First-principles data

Within transition-state theory on rev-vdW-DF2//r2SCAN+rVV10, the etch step (*Si)GeHCl2 + HCl(g) → *SiH + GeHCl3(g) (HCl breaking the last Ge-Si back bond) on Si(111) surface with each topmost Si atom bonded to one H atom (1.15 nm² cell) (remark: r2SCAN+rVV10 missed its lab check on barriers) is found to have a log₁₀[r(1 Torr, 25 °C)/s⁻¹] for reaction from the gas phase (r per free site) of -24.3, a log₁₀[r(1 Torr, 250 °C)/s⁻¹] for reaction from the gas phase (r per free site) of -12.8, a log₁₀[r(1 Torr, 600 °C)/s⁻¹] for reaction from the gas phase (r per free site) of -6.5, a decadic logarithm of the barrier-crossing rate constant in s⁻¹ from the adsorbed state at 25 °C of -18.9 and a decadic logarithm of the barrier-crossing rate constant in s⁻¹ from the adsorbed state at 250 °C of -5.9.

the gas-phase dissociative electron attachment e⁻ + SnCl2(OH)2 → SnCl2(OH)⁻ + OH was studied in r2SCAN-D4//ωB97X-D3(BJ) (remark: not checked against measurements), where its thermochemical threshold at 0 K equals -0.20 eV.

Within DFT-HSE06, a Ga dangling bond (backed by three N) with added Cl near the interface of SiO2 on the polar faces of GaN (0.7 Å into the GaN from interface 1, the Ga face, (0001), of GaN against SiO2) (remark: one site in one model; the passivant also bonds to other atoms) is found to have a total spin moment in charge state +1 of 1 μB, a shortest bond length of the Cl atom, to Ga, charge state +1 of 2.463 Å, an IAO charge of the Cl atom, charge state +1 of 0.13 e and a highest Hirshfeld atomic spin density, on Cl, q = +1 of 0.48 μB.

Within transition-state theory on rev-vdW-DF2//r2SCAN+rVV10, the reaction [C4H9S]* + Mo(C6H6)2 → [C4H9S]Mo(C6H6)* + C6H6 at a full inhibitor layer of butanethiol (bound by BuSH → C4H9S* + ½ H2; 5.6 per nm²) on clean TiN(100) surface (1.78 nm² cell, gas at 10 Pa) (remark: not checked against measurements; a structure isn't fully relaxed; from a constrained structure, not a true saddle; its electronic state is in doubt; the reference layer relaxed to a lower form; with estimated vibrations) is found to have a log10 of the reaction probability at 250 °C of -58.9.

the gas-phase dissociative ionization e⁻ + RhMeF2 → RhMeF + F⁺ + 2 e⁻ was studied in ωB97M-V//ωB97X-D3(BJ) (remark: not checked against measurements), where its thermochemical threshold at 0 K equals 21.37 eV.

the gas-phase reaction Hf(CH3)2Cp2 + cyclo[NHSiH2NHSiH2] → Hf(cyclo[NSiH2NHSiH2])(CH3)2Cp + CpH (second reactant: a molecular model of a silazane ring of two Si; surface modeled: silicon nitride) was studied in ωB97X-D3(BJ) (remark: a structure keeps a stray imaginary mode), where its H–N interatomic distance for the bond undergoing reaction in the second reactant equals 1.00 Å and its MBO(H–N) for the reacting bond in the second reactant equals 0.96.

An In atom (bonded to 5 O and 1 H; to 6 O without the defect; 2.29 Å from the defect) at an O vacancy holding one H (charge +1; as H on metal; the missing O was bonded to 3 In and 1 Ga; nearest metals Ga at 2.0 Å, In at 2.3 Å, In at 2.4 Å, In at 2.5 Å and In at 2.9 Å) in amorphous 3:1:1 indium-gallium-zinc oxide was studied in DFT-r2SCAN (remark: not checked against measurements; a learned potential made the glass; without the cell's charged background, about 0.2 eV higher per unit of positive charge; with the core hole its sign may differ), where its ΔE_B(In 1s, initial state) with respect to the pristine-film In average equals 0.14 eV and its ΔE_B(In 1s, initial state) with respect to the same site in the defect-free cell equals 0.30 eV.

Within DFT-r2SCAN, an isolated [010] nanowire with a diameter of 1.06 nm, made of RhSi (Pnma, No. 62) (20 atoms per repeat, as Rh10Si10, 300 K, current along the wire) (remark: not checked against measurements; partly reconstructed from the ideal cut; another spin state competes) is found to have a ballistic conductance of 4.92 G₀, a ballistic conductance per unit cross-sectional area of 0.431 ×10¹⁵ S/m², a ballistic conductance per area normalized to the bulk value of 1.14 and a conductivity normalised by its bulk value at the same constant τ of 0.610.

CH₃Cl on Si-terminated NiSi₂(111) was studied in optB88-vdW//rev-vdW-DF2 (remark: the same calculation in rev-vdW-DF2 missed its lab check), where its adsorption energy E_ads (negative = bound) equals -0.31 eV and its formation energy w.r.t. CH₄(g) + HCl(g) + H₂(g) equals 0.52 eV.

Within harmonic transition-state theory on rev-vdW-DF2, the bond scission of adsorbed CH₃N(CH₂)NH₂ that gives CH₂N(CH₂)NH₂* and H* on iridium (111) (remark: this method missed its lab check on barriers) is found to have a log10 of the forward rate constant in s⁻¹ at 200 °C of 6.5, a log10 of the forward rate constant in s⁻¹ at 300 °C of 7.7, a log10 of the forward rate constant in s⁻¹ at 400 °C of 8.5 and a log₁₀(k_−1/s⁻¹), reverse step, per site with θ = 1 for each reacting adsorbate, T = 300 °C of 4.9.

the formation of C2* and adsorbed atomic carbon from CCC* on silicon-terminated PtSi(011) in the b < a < c cell setting was studied in r2SCAN+rVV10//rev-vdW-DF2 (remark: the same calculation in rev-vdW-DF2 missed its lab check; the surface itself rearranges; the barrier may be too low, as DFT didn't follow the whole path), where its forward activation barrier from the adsorbed reactant equals 2.68 eV.

an O vacancy near the interface of amorphous HfO2 on amorphous InGa3Zn2O8 (6.3 Å into the amorphous InGa3Zn2O8 from interface 1, total charge 0, reaction: the O vacancy + H2 → 2 H on its cations) was studied in DFT-HSE06 (remark: one path at one site in one model; an end point may not be fully relaxed; the path dips below its start; not checked against measurements), where its E_TS − E_IS equals 0.71 eV and its energy of the final state relative to the initial state equals -0.57 eV.

Within binary-encounter-Bethe (BEB) theory on Hartree-Fock orbitals with an ωB97M-V threshold, gaseous P(SiH3)2 (name: bis(silyl)phosphorus) (remark: not checked against measurements) is found to have a maximum total electron-impact ionization cross section of 12.7 Å² and an electron energy E_max at peak ionization cross section of 58 eV.

An O atom (of a hydroxyl; neighbours In at 2.15 Å (which has 5 O), In at 2.25 Å (5 O), In at 2.35 Å (4 O); H at 0.981 Å; 0.98 Å from the defect) at interstitial H (charge -1; as a hydroxyl; nearest metals In at 2.5 Å, In at 2.7 Å, Zn at 2.7 Å, In at 2.8 Å and Ga at 3.0 Å) in amorphous 2:1:1 indium-gallium-zinc oxide was studied in HSE06 on r2SCAN geometries (remark: such values missed their lab check; a learned potential made the glass; metals trap two of the electrons, and in HSE06 such forms are almost never as stable as charge +1; includes a lasting rearrangement of the glass), where its C_Q(¹⁷O) equals -5.59 MHz and its η (EFG) equals 0.52.

The etch step (*Ge)GeCl3 + Cl(g) → *Ge• + GeCl4(g) (Cl• breaking the last Ge-Ge back bond; once the site has reacted with 2 Cl2) on Si₀.₅Ge₀.₅(100)-(2×1), with one Cl on each dimer atom (at a site where one Ge atom starts bonded to Cl at 2.17, Cl at 2.17, Cl at 2.18, Ge at 2.57 Å, 1.22 nm² cell) was studied in r2SCAN+rVV10 (remark: not checked against measurements; includes the strain of a crowded layer; one random arrangement of the alloy), where its energy of the desorbed gaseous product relative to its adsorbed state equals 0.34 eV.

Within r2SCAN molecular dynamics, one impact of a neutral 25 eV H atom on bare Mo(110) (incident along the normal, aimed at a point 0.1 Å from the highest Mo atom, on a line that passes 0.10 Å from Mo at the top and 1.47 Å from Mo 2.1 Å below the top, slab at 0 K, depths below the host's highest atom, negative above it) (remark: one trajectory, not a mean; leaves out the loss to the electrons, which may be larger) is found to have a ΔPE at 0.1 fs of -0.64 eV, a ΔPE at 1 fs of -1.81 eV, a ΔPE at 1.9 fs of -2.02 eV, a ΔPE at 2.8 fs of 11.09 eV, a ΔPE at 3.4 fs of 24.63 eV and a ΔPE at 4.3 fs of 1.00 eV.

an O vacancy holding one H in amorphous In-Ga oxide (In:Ga = 1:1) (charge 0, with H bonded to Ga at 1.61 Å, In at 2.07 Å, and 2.57 Å from the nearest O) was studied in DFT-r2SCAN (remark: a learned potential made the glass), where its net charge on H by Bader partitioning equals -0.46 e.

Within harmonic transition-state theory on optB88-vdW//rev-vdW-DF2, the surface reaction CH₃CHCH_ads → CH₃CCH_ads + H_ads on Al₃Sc(111), Al/Sc termination (remark: the same calculation in rev-vdW-DF2 missed its lab check on barriers) is found to have a log10 of the forward rate constant in s⁻¹ at 200 °C of 8.4, a log10 of the forward rate constant in s⁻¹ at 300 °C of 9.0, a log10 of the forward rate constant in s⁻¹ at 400 °C of 9.5 and a log₁₀(k_−1/s⁻¹), reverse step, per site with θ = 1 for each reacting adsorbate, T = 300 °C of 5.8.

A Zn atom (bonded to 5 O; 3.80 Å from the defect) at an O vacancy (charge 0; the missing O was bonded to 3 In and 1 Ga; nearest metals In at 2.0 Å, In at 2.1 Å, In at 2.3 Å, Ga at 2.6 Å and In at 3.5 Å) in amorphous 5:1:3 indium-gallium-zinc oxide was studied in HSE06 on r2SCAN geometries (remark: such values missed their lab check; a learned potential made the glass; it may ionize in a larger cell), where its ⁶⁷Zn NQCC (C_Q) equals -8.4 MHz.

Within DFT-r2SCAN, a Zn atom (neighbours O at 1.89, 1.99 and 2.11 Å; H at 1.66 Å; nearest metal Ga at 2.74 Å; 1.66 Å from the defect) at interstitial H (charge -1; as H on metal; nearest metals Zn at 1.7 Å, In at 2.1 Å, Ga at 2.2 Å, In at 3.2 Å and In at 3.7 Å) in amorphous 4:1:1 indium-gallium-zinc oxide (remark: such values missed their lab check; a learned potential made the glass; usually not the lowest form at this charge; includes a lasting rearrangement of the glass) is found to have a ⁶⁷Zn NQCC (C_Q) of 31.5 MHz and a η (EFG) of 0.79.

The intrinsic I_1 fault on the (0001) plane in InN (P6₃mc, No. 186) was studied in DFT-r2SCAN, where its excess volume per unit fault area, ΔV/A equals 0.02 Å and its −eΔφ across the fault, going toward the cation face (φ = electrostatic potential) equals -0.099 eV.

Within r2SCAN+rVV10//rev-vdW-DF2, the reaction CHCHCHCHCH* → CHCHCCHCH* + H* on Si-terminated C49-TiSi2(021) (axes a < c < b) (remark: the same calculation in rev-vdW-DF2 missed its lab check; the barrier may be too low, as DFT didn't follow the whole path) is found to have a forward activation barrier from the adsorbed reactant of 0.20 eV.

tetragonal Hf₀.₅Zr₀.₅O₂ in P42/nmc with non-compensating O vacancies at 3.12% of the O sites (stress-free, one quasi-random Hf16Zr16O62 cell) was studied in r2SCAN+rVV10, where its average Born effective charge of Hf equals 5.40 e, its average Born effective charge of Zr equals 5.13 e and its average Born effective charge of O equals -2.72 e.

Within DFT-r2SCAN, Y-doped wurtzite GaN with Y on 8.33% of cation sites ((0001) film at -2% biaxial strain, one quasi-random Ga44Y4N48 cell, single domain) (remark: not checked against measurements) is found to have a stiffness coefficient C11 of 345 GPa, a stiffness coefficient C12 of 156 GPa, a stiffness coefficient C13 of 117 GPa, a stiffness coefficient C33 of 366 GPa and a stiffness coefficient C44 of 80 GPa.